{"formula": "reaction MoCp2Cl2* → MoCpCl2* + (Cp)* on Mo(110) precovered with 5.7 CH3 per nm²", "case": "simulation cell of 1.75 nm² in the surface plane", "xc": "optB88-vdW//rev-vdW-DF2", "remark": "the same calculation in rev-vdW-DF2 missed its lab check on clean surfaces' barriers; an adsorbed state may be short-lived; no saddle, and the path may rise further", "energy of the proposed path's top above the adsorbed reactant [eV]": 0.59}
{"formula": "reaction NiCp(NO)* → Ni(NO)* + (Cp)* on Al-terminated NiAl(100)", "xc": "RPBE//rev-vdW-DF2", "remark": "an adsorbate's ring lies on the surface, and has nearly left its metal; it probably has a faster way to split; no saddle, and the path may rise further", "energy of the proposed path's top above the adsorbed reactant [eV]": 0.21}
{"formula": "iodine loss from adsorbed SiFI3 (SiFI3* → SiFI2* + I*) on the Si/Ti-terminated C54-TiSi2(131) slab with bulk axes a < b < c", "xc": "RPBE//rev-vdW-DF2", "remark": "an adsorbate has partly split; close to its periodic image, so may depend on the cell's size; it probably has a faster way to split; no saddle, as the path falls straight to the products", "energy of the proposed path's top above the adsorbed reactant [eV]": 0.09}
{"formula": "step HCOOH* → COOH* + H* on TMM-precovered Ru(0001) (2.9 TMM/nm²)", "case": "1.02 nm² cell, tmm: trimethylenemethane", "xc": "rev-vdW-DF2", "remark": "this method missed its lab check on clean surfaces' barriers; the barrier may be far too high, as the top wasn't joined to the reactant; no saddle, as the path falls straight to the products", "energy of the proposed path's top above the adsorbed reactant [eV]": 0.51, "energy of the proposed path's top above the separately adsorbed products [eV]": 0.99}
{"formula": "the reaction Al(C2H5)2(Cp)* → Al(C2H5)2* + (Cp)* on Al/Co-terminated CoAl(110)", "xc": "RPBE//rev-vdW-DF2", "remark": "an adsorbate's ring lies on the surface, and has nearly left its metal; the program warned about an electronic state; no saddle was found on the path", "energy of the proposed path's top above the adsorbed reactant [eV]": 0.26}
{"formula": "the reaction RuCl2(CO)3* → RuCl(CO)3* + Cl* on Al-terminated RuAl(100) precovered with 1.9 CH3CH(CH2)CH3 per nm²", "case": "1.07 nm² cell", "xc": "rev-vdW-DF2", "remark": "this method missed its lab check on clean surfaces' barriers; it may split as it lands; no saddle was found on the path", "energy of the proposed path's top above the adsorbed reactant [eV]": 0.01}
{"formula": "decomposition of chemisorbed or physisorbed SiClOCH(CH3)2 to surface-bound SiOCH(CH3)2 and Cl on Si/Ti-terminated Ti5Si3(0001)", "xc": "rev-vdW-DF2", "remark": "this method missed its lab check; the program warned about an electronic state; the barrier may be far too high, as the top wasn't joined to the reactant; no saddle, as the path falls straight to the products", "energy of the proposed path's top above the adsorbed reactant [eV]": 0.91}